Computed values

In3GaAs4 (P3m1), Si substituting for Ga, 1 in 4 / hybrid DFT (HSE06) / theoretical energy separation between the highest filled and lowest empty states 0.000 eV
Ag2In(001) surface (Cmcm), 7.2 Å slab / hybrid DFT (HSE06) (remark: doubtful: it includes the strain energy of another functional's geometry) / γ_surf 0.62 J/m²
YAu3Ga2 (P-1), neutral yttrium-on-gold antisite (next to 3 Au, 5 Ga and 2 Y), 24-atom simulation cell, with respect to the elemental phases / hybrid DFT (HSE06) (remark: doubtful: it includes the strain energy of another functional's geometry) / defect formation energy 0.42 eV
LiNd2O3H (Immm) / DFT (r2SCAN) / largest local magnetic moment (spin contribution) 2.907 μ_B
HgZn2Se3 (Cc) / hybrid DFT (HSE06) / theoretical widest band gap in the vicinity of the Fermi level 1.390 eV / theoretical energy separation between the highest filled and lowest empty states 1.390 eV
HfAuAg(100) surface (P4/nmm), 8.6 Å slab / hybrid DFT (HSE06) / DOS near E_F (about ±0.2 eV) 0.496 states/eV per atom
Cs2GeBr6(110) surface (Fm-3m), 3.8 Å slab / PBEsol+D3 / electron affinity (EA) 4.43 eV
CrIr2, (001)-oriented slab, ~8 Å thick ({0001} of the parent hexagonal lattice), outermost Ir replaced by Pd / DFT (r2SCAN) (remark: doubtful) / DOS near E_F (about ±0.2 eV) 0.930 states/eV per atom / spin polarization near the Fermi level 44.17 % / largest local magnetic moment (spin contribution) 3.291 μ_B
UAg2Tl2Se4 (C2/m), (010) surface, 6.3 Å film / DFT-PBEsol / DOS near E_F (about ±0.2 eV) 0.323 states/eV per atom / spin polarization near the Fermi level 20.40 % / largest local magnetic moment (spin contribution) 0.734 μ_B
RhPd5 (P4/mmm), (101) surface, 5.3 Å film / MS-B86bl / DOS near E_F (about ±0.2 eV) 1.973 states/eV per atom
CuGeO3, neutral oxygen vacancy defect (site 2 of 3) in a sheet, supercell size: 30 atoms / HSE12 (remark: not the ground state; doubtful) / theoretical widest band gap in the vicinity of the Fermi level 2.479 eV
Ti2W3C2N3 (P3m1), neutral nitrogen vacancy defect (site 3 of 3), supercell size: 40 atoms / DFT-PBEsol / mean outward displacement of first-shell atoms from the defect site 0.033 Å / largest host-atom relaxation distance 0.093 Å
BeZnS2 (I-42d) / PET-OMat-S+D3(BJ) (machine-learned potential) / modulus of rigidity (Hill average) 48.29 GPa / aggregate Young's modulus Y (VRH) 122.3 GPa / C11 133.7 GPa / C12 67.96 GPa / C13 65.37 GPa / C33 123.0 GPa
16H polytype of CdI2 (P63mc), two-dimensional crystal, 3 monolayers / HSE12s / theoretical E_gap 3.40 eV [experiment: bulk CdI2 (phase not stated): band gap 3.1 eV (bulk)]
La2Ti2SiO9 (C2/m), tin atom occupying a titanium lattice site (site 1 of 2), 1-in-4 replacement / hybrid DFT (HSE06) / ΔE_sub 5.37 eV
Mg2RhAl3(10-10) surface (P63/mmc), 13.6 Å slab / DFT (r2SCAN) / γ_surf 0.98 J/m²
Y3ZrAs4 (Cmmm), phosphorus atom occupying an arsenic lattice site (next to 4 Y and 2 Zr), 1-in-16 replacement / DFT-PBEsol / DOS near E_F (about ±0.4 eV) 0.261 states/eV per atom
MgTiRh4Zn2 (P4/mmm) / DFT-PBEsol / DOS near E_F (about ±0.4 eV) 0.434 states/eV per atom
BaO2 (Cmce), neutral barium vacancy defect (site 1 of 2), O-rich environment, 24 atoms per supercell / r2SCAN+D3(BJ)-ATM / defect formation energy 1.31 eV
Y2SiSe (P4/mmm), neutral yttrium vacancy defect (next to 2 Se and 4 Si), 32-atom simulation cell, with respect to the elemental phases / optB88-vdW (remark: doubtful: it includes the strain energy of another functional's geometry) / defect formation energy 4.82 eV
La2CoGe2 (C2/m), neutral lanthanum vacancy defect (11-fold site), supercell size: 30 atoms / DFT (r2SCAN) / DOS near E_F (about ±0.4 eV) 0.766 states/eV per atom
Mn (P63/mmc), neutral vacancy (site 2 of 2), 36-atom simulation cell, with respect to the elemental phases / N12 (remark: doubtful: it includes the strain energy of another functional's geometry) / defect formation energy 2.62 eV
W2Co (I4/mcm), (101) surface, 3.7 Å film / DFT-PBEsol / γ_surf 3.57 J/m²
Li2O(001) surface (P42/mnm), 9.2 Å slab / DFT (r2SCAN) / γ_surf 1.29 J/m²
Au8In (I4/mmm) / PET-MAD-S 1.6 (machine-learned potential) / formation energy per atom -0.05 eV atom⁻¹
BaMn2Bi2(100) surface (I4/mmm), 4.5 Å slab / DFT (r2SCAN) (remark: not the ground state) / DOS near E_F (about ±0.2 eV) 0.615 states/eV per atom / spin polarization near the Fermi level -23.64 % / largest local magnetic moment (spin contribution) 3.889 μ_B
Sn3O4 (P21/c), two-dimensional crystal, 2 monolayers / HSEsol / theoretical direct gap E_g,dir 2.856 eV
Ti4Nb2Mo(001) surface (P-1), 18.1 Å slab / hybrid DFT (HSE06) / work function 3.82 eV
Mg4Au2Zn (R-3m) / DFT (r2SCAN) / unit-cell edge length a 4.574 Å / unit-cell edge length c 21.98 Å
AgCuTl2Cl6 (I4/mmm) / DFT-PBEsol (remark: without LO-TO splitting) / highest-frequency Γ mode without LO–TO splitting 303 cm^-1
Ca2Pd2Bi (C2/c), (100) surface, 19.4 Å film / r2SCAN+SOC (remark: doubtful: it includes the strain energy of another functional's geometry) / γ_surf 0.81 J/m²
Mo3W3Si2 (R32) / MS2 / atomic volume 14.5 Å3/atom